Computed values

compound & symmetry & theory & result \\
\hline
AlPd2Y6 & Immm & r2SCAN & mean net atomic charge of Y from Bader analysis 1.15 e; mean net atomic charge of Pd from Bader analysis -2.25 e; mean net atomic charge of Al from Bader analysis -2.37 e \\
Mn4LaSr3O12 & Pmm2 & r²SCAN+U & mean net atomic charge of Sr from Bader analysis 1.62 e; mean net atomic charge of La from Bader analysis 2.17 e; mean net atomic charge of Mn from Bader analysis 1.96 e; mean net atomic charge of O from Bader analysis -1.24 e \\
Cr(SO4)2Br & C2/m & r²SCAN+U+rVV10 & mean net atomic charge of Cr from Bader analysis 2.07 e; mean net atomic charge of S from Bader analysis 4.09 e; mean net atomic charge of Br from Bader analysis 0.33 e; mean net atomic charge of O from Bader analysis -1.32 e \\
NbCrSe4 & P-6m2 & r²SCAN+rVV10 & mean net atomic charge of Cr from Bader analysis 1.17 e; mean net atomic charge of Nb from Bader analysis 1.51 e; mean net atomic charge of Se from Bader analysis -0.67 e \\
Zn7Cu2Y3 & R-3m & r2SCAN & mean net atomic charge of Y from Bader analysis 1.55 e; mean net atomic charge of Cu from Bader analysis -0.44 e; mean net atomic charge of Zn from Bader analysis -0.54 e \\
Gd3Ni19B10 & C2/m & r2SCAN & mean net atomic charge of Gd from Bader analysis 1.59 e; mean net atomic charge of Ni from Bader analysis -0.08 e; mean net atomic charge of B from Bader analysis -0.33 e \\
DyBe13 & Fm-3c & r2SCAN & mean net atomic charge of Dy from Bader analysis 1.49 e; mean net atomic charge of Be from Bader analysis -0.11 e \\
GaIrV6 & Amm2 & r2SCAN & mean net atomic charge of V from Bader analysis 0.50 e; mean net atomic charge of Ir from Bader analysis -2.20 e; mean net atomic charge of Ga from Bader analysis -0.80 e \\